DFT results

Compound, Space group, System, Functional, Remark, Result
cubic Laves phase TiCo2, -, -, LDA, -, average DOS within approximately ±0.4 eV of the Fermi level 1.402 states/eV per atom
BaMg6Sn2, "P4/mmm, no. 123", "neutral vacancy on the Sn sublattice, 36-atom supercell", HSE06, -, average DOS within approximately ±0.4 eV of the Fermi level 0.299 states/eV per atom
Y3IrPdAgIn3, P3, "Sn substituting for In, 1 in 9", HSE06, -, average DOS within approximately ±0.4 eV of the Fermi level 0.382 states/eV per atom
La2Ta2O5Se2, "I4/mmm, no. 139", -, r2SCAN, -, average DOS within approximately ±0.4 eV of the Fermi level 0.342 states/eV per atom
Ca4Ag16BiSb3, "P-43m, no. 215", -, OFR2, -, "average DOS within approximately ±0.4 eV of the Fermi level 0.346 states/eV per atom; energy of mixing ΔE_mix (reference states: CaAg4Bi and CaAg4Sb, both in space group F-43m) -0.801 meV per atom"
MgY2CrB, "P4/mmm, no. 123", -, AM05+SOC, -, average DOS within approximately ±0.4 eV of the Fermi level 0.913 states/eV per atom; maximum site-projected spin moment 2.555 μB; magnitude of the largest atomic orbital magnetic moment 0.029 μB
Mo6MnTe6, "C2/m, no. 12", -, PBEsol, not the ground state, average DOS within approximately ±0.4 eV of the Fermi level 0.235 states/eV per atom; spin polarization ratio near the Fermi energy -20.51 %; maximum site-projected spin moment 4.567 μB
dihafnium sulfide, "P6_3/mmc, no. 194", "Au at the Hf position, 1/16 substitution", HSE06, -, average DOS within approximately ±0.4 eV of the Fermi level 0.230 states/eV per atom
Pd7Ag5, Pmm2, -, PBEsol, -, average DOS within approximately ±0.4 eV of the Fermi level 0.836 states/eV per atom
TiMoSi, Pnma, "neutral Mo-on-Ti antisite, 24-atom cell", vdW-DF-C09, -, average DOS within approximately ±0.4 eV of the Fermi level 0.601 states/eV per atom
Hf6CrPb2, "P-62m, no. 189", -, vdW-DF-cx, -, average DOS within approximately ±0.4 eV of the Fermi level 0.852 states/eV per atom
Sr3Pt7Zn2, "C2/m, no. 12", -, r2SCAN, -, average DOS within approximately ±0.4 eV of the Fermi level 0.429 states/eV per atom